Within MACE-MPA-0 (machine-learned potential), the (100) famatinite-type InGa3N4 surface (11.6 Å film) is found to have an E_surf of 1.99 J m-2.
Nb14VSn (P4/mmm, tetragonal) was studied in GGA-PBEsol, where its near-Fermi-level density of states (DOS, window half-width ≈ 0.4 eV) equals 1.144 states/eV per atom.
Within r²SCAN, In on the Pd site in cubic palladium diselenide (1 in 8) is found to have a cell length a of 6.304 Å, an average distance from the impurity site to the 6 nearest atoms of 2.799 Å and a relative change in volume per atom of 3.243 %.
The neutral Ne interstitial in BaOsTeO6 (P312, trigonal) (27-atom cell) was studied in HSE, where its theoretical electronic gap between occupied and empty levels equals 1.278 eV, its net spin magnetisation per cell equals 6 μB and its largest on-site spin moment equals 1.581 μB.
Zn substituting for Al (site 4 of 4) in InAl2P3 (P3m1) (1 in 16) was studied in r2SCANh (remark: doubtful), where its net spin magnetisation per cell equals 0.000 μB and its largest on-site spin moment equals 0.000 μB.
Within MACE-MPA-0 (machine-learned potential), In on the Ge site (4-fold site) in La2AgZn4Ge3 (C222, orthorhombic) (1 in 9) is found to have a substitution energy E_sub of -0.02 eV.
Within GGA-PBEsol, Pb on the In site in CaAuIn (Pnma, orthorhombic) (25% Pb) is found to have a near-Fermi-level density of states (DOS, window half-width ≈ 0.4 eV) of 0.458 states/eV per atom.
the (10-10) Mg3Pt2PdGa3 surface (P-62m, hexagonal) (12.0 Å film) was studied in r²SCAN, where its average nearest-neighbor distance ⟨dNN⟩ equals 2.588 Å, its vertical distance between the film's topmost and bottommost nuclei equals 10.51 Å and its smallest interatomic separation equals 2.493 Å.